1. tetragonal lanthanum orthovanadate in I41/amd, tetragonal, K incorporated on the vanadium sublattice (K_V), 1 out of 6: PBEsol total spin moment ms of the cell 4 μB, largest local spin magnetic moment μ_spin 0.755 μB
2. α-PbO2-type SnO2 in Pbcn, Be substituting for Sn, 1 in 8: AM05 (remark: doubtful: it includes the strain energy of another functional's geometry) substitution energy 3.8 eV
3. (11-20) hexagonal ordered SrZnGe0.5Sn0.5 surface in P-6m2, hexagonal, 4.5 Å slab: LDA conduction band minimum below the vacuum level 3.1 eV
4. orthorhombic Cs2TaBr3ClI2 in Fmm2, orthorhombic: r2SCAN (remark: doubtful: a missing or small moment may come from starting with too little spin, or none) computed bandgap energy 0.0 eV